DFT results

According to r2SCAN meta-GGA, an In atom (bonded to 5 O and 1 H; to 6 O without the defect; 1.84 Å from the defect) at an O vacancy holding one H (charge -1; as H on metal; the missing O was bonded to 1 In and 3 Zn; nearest metals Zn at 1.6 Å, Zn at 1.8 Å, In at 2.0 Å, Zn at 2.2 Å and Zn at 3.1 Å) in amorphous In-Ga-Zn oxide (In:Ga:Zn = 5:1:6) (remark: such values missed their lab check, which had only other elements; a learned potential made the glass; it may ionize in a larger cell; metals trap two of the electrons, and in HSE06 such forms are almost never as stable as charge +1) has a nuclear quadrupole interaction constant C_Q(¹¹⁵In) of 115 MHz and an EFG asymmetry parameter η of 0.63.
According to DD-PBE0, the H2O/2OH defect from one additional water molecule in reduced-density a-InGaZnO₄ (4.75 g/cm³) (at a site beside a void where it rests at charge 0 as two hydroxyls, with O bonded to Ga at 1.89 Å, Ga at 2.19 Å, and O bonded to Zn at 1.88 Å, In at 2.20 Å, Fermi level at the conduction band minimum, against water vapour) (remark: a learned potential made the glass; not checked against measurements, and a related check on crystals missed; without dispersion; one site in one model; includes a lasting rearrangement of the glass) has a charged-state formation energy (q = 0) of -1.35 eV.
At the binary-encounter-Bethe (BEB) theory on Hartree-Fock orbitals with an ωB97M-V threshold level, gaseous GaH2(SiMe3) (name: dihydrido(trimethylsilyl)gallium) (remark: not checked against measurements) shows an electron-impact total ionization cross section (TICS) at 70 eV of 16.0 Å², an electron-impact total ionization cross section (TICS) at 100 eV of 15.3 Å², an electron-impact total ionization cross section (TICS) at 200 eV of 12.0 Å², an electron-impact total ionization cross section (TICS) at 500 eV of 7.05 Å² and an electron-impact total ionization cross section (TICS) at 1000 eV of 4.32 Å².
According to PBEsol ΔSCF on r2SCAN geometries, Sn_La in hexagonal La₂O₃ [P3̄m1, No. 164] (charge -1, atom: O with 5 La at 2.41 to 2.85 Å, 3.1 Å from the defect) (remark: such values missed their lab check) has an O 1s BE shift referenced to the same crystallographic site in the pristine host of -0.32 eV and an O 1s core-level shift with respect to the site-averaged pristine bulk value of -0.57 eV.
At the LAK on r2SCAN geometries level, an O atom (bonded to 1 Ga and 2 Zn at 1.84 to 1.99 Å) in a-GaZnO (Ga:Zn = 1:2) (defect-free, quenched sample 1) (remark: such values missed their lab check; a learned potential made the glass) shows a nuclear quadrupole coupling constant C_Q of ¹⁷O of 3.20 MHz.
At the r2SCAN with semicore states level, a Ga atom (bonded to 4 O at 1.80 to 1.88 Å) in amorphous In-Ga-Zn oxide (In:Ga:Zn = 2:2:1) (defect-free, quenched sample 7) (remark: such values missed their lab check; a learned potential made the glass) shows a ⁷¹Ga NMR quadrupolar coupling parameter C_Q of -19.5 MHz.
At the rev-vdW-DF2 level, the surface reaction Al(N(CH₃)₂)2(Me-amd)(ads) → Al(N(CH₃)₂)(Me-amd)(ads) + N(CH₃)₂(ads) on Al/Ir-terminated IrAl(110) (Me-amd: N,N'-dimethylacetamidinate) shows a transition-state Al–N bond length for the bond being broken of 2.97 Å, an imaginary frequency of the transition state (magnitude, rigid slab) of 69 cm^-1, a Q_ads^TS (Bader, net) of 0.06 e and a zero-point energy contribution to the forward activation barrier of -0.11 eV.
At the r2SCAN+rVV10 level, the band of the Ge-H stretch of GeH bonded to Ge and two Si (2 modes per cell) at the reacting site after the step H* + H* → H2(g) (with one atom from each of two neighbouring top atoms that aren't dimerised (GeH-H and GeH-H); each site atom also has an outer H) on H-terminated Si(001)-(2×1) (2.4 nm² cell) (remark: not checked against measurements; this method's intensities are noisy on Si and Ge, and weak ones by twofold or more; the product may have lower forms) shows an IR intensity per cell with the field normal to the surface of 53 km/mol.
At the optB88-vdW//r2SCAN+rVV10 level, the reaction HfCl4 → HfCl3* + Cl* at a full inhibitor layer of benzenethiol (bound by PhSH → C6H5* + S* + ½ H2; 1.9 per nm²) on clean (0001) facet of Ru (1.57 nm² cell) (remark: not checked against measurements; a higher saddle may lie on the way; from a constrained structure, not a true saddle; the inhibitors move aside, over an unknown barrier) shows an apparent activation energy relative to the separated reactants of -0.47 eV, a ΔE‡ (from the adsorbed state) of 0.31 eV and an inhibitor-induced shift in transition-state energy (inhibited minus uninhibited surface, each at its best site) of 1.77 eV.
At the ωB97X-D3(BJ) level, gaseous TiOBr⁺ (singlet, cation of: bromooxotitanium) shows a harmonic vibrational frequency of mode 1 of 3 (ascending order) of 210 cm^-1, a harmonic vibrational frequency of mode 2 of 3 (ascending order) of 426 cm^-1 and a harmonic vibrational frequency of mode 3 of 3 (ascending order) of 1197 cm^-1.
At the CCSD(T)//ωB97X-D3(BJ) level, dissociative electron attachment to gas-phase AsOBr₂ yielding AsBr₂⁻ + O (remark: not checked against measurements; a ground state's spin is unsure) shows a minimum energy thermochemically required for the reaction at 0 K of 1.42 eV.
According to ωB97M-V//ωB97X-D3(BJ), the gas-phase reaction CoCp(CO) + HOSiH2OSiH2OH → CoH(OSiH2OSiH2OH)Cp(CO) (second reactant: a molecular model of a pair of neighbouring silanols; surface modeled: silica) (remark: not checked against measurements; a proton relay through the neighboring OH wasn't searched, and can be far lower) has an activation enthalpy at 298 K relative to the separated reactants on the triplet surface of 105.4 kJ/mol.
According to PBE0-D3(BJ), the gas-phase reaction Zr(MeCp)2Me(OMe) + HF → Zr(MeCp)2MeF + MeOH (remark: not checked against measurements; the reactants first form a complex; the barrier from the reactants' complex may be much higher) has a HTS − ΣH(separated reactants) at 298 K, one step of -30.9 kJ/mol and an activation entropy ΔS‡ at 298 K and 1 bar, elementary step, referenced to the isolated reactants of -157 J/(mol K).
At the ωB97M(2) with measured sublimation enthalpies level, the reaction MoCl4(g) + 4/3 (CH3)3CNH2(g) → Mo(s) + 4/3 CH3C(CH2)CH3(g) + 2/3 N2(g) + 4 HCl(g) (remark: the same calculation in ωB97M-V missed its lab check) shows a reaction enthalpy at 298 K of 1.20 eV.
At the transition-state theory on optB88-vdW//r2SCAN+rVV10 level, RuO4 adsorbed on a full inhibitor layer of trimethoxy(phenyl)silane (bound by SiPh(OMe)3 + H* → SiC8H11O2* + CH4O; 2.1 per nm²), less one molecule per cell, on a-SiO₂ (4.1 OH/nm²) (1.45 nm² cell) (remark: not checked against measurements; one patch of a glass that a learned potential made; the reference layer relaxed to a lower form; the slab has a lower form; with estimated vibrations) shows an activation energy for molecular desorption from the Arrhenius equation at 250 °C of 0.56 eV, a log10(k_des/s⁻¹) for molecular desorption at 150 °C of 8.7, a log10(k_des/s⁻¹) for molecular desorption at 250 °C of 10.0 and a log10(k_des/s⁻¹) for molecular desorption at 350 °C of 10.8.
According to r2SCAN meta-GGA, one F atom captured by the Hf monovacancy in HfN [Fm3̄m, No. 225] (F next to 3 Hf and 4 N) has a shortest F-Hf interatomic distance of 2.15 Å, a shortest F-N interatomic distance of 2.19 Å and an off-centre distance of fluorine from the closest ideal hafnium site (vacated) of 1.33 Å.